Calculated properties

crystal  symmetry  case  theory  remark  result
GeTi3O8  R3m, rhombohedral  (0001) biaxial strain, ε = +1.2%  LDA  doubtful  mh* (harmonic average over directions) 1.429 m_0
CaSO4  F-43m  at 2 GPa  PBEsol  doubtful  mh* (harmonic average over directions) 3.613 m_0
Ga2AlBN4  Pm  on the lattice of In2AlBN4  r²SCAN  doubtful  mh* (harmonic average over directions) 0.443 m_0
W3MoO12  I4mm, tetragonal  at 12 GPa  RPBE  doubtful  mh* (harmonic average over directions) 1.642 m_0
BaSrHf2O6  P4/mmm, tetragonal  -  PBEsol  doubtful  mh* (harmonic average over directions) 1.181 m_0
Cd7S5Se2  I-4m2, tetragonal  under +1.12% shear between [001] and [110]  PBEsol  -  mh* (harmonic average over directions) 0.248 m_0; E_strain 0.239 meV per atom; shearing stress 0.273 GPa
Sc2InAlO6  P-6m2  -  PBEsol  -  mh* (harmonic average over directions) 1.288 m_0
AsCuS2  P3m1, trigonal  -  SCAN  -  mh* (harmonic average over directions) 0.358 m_0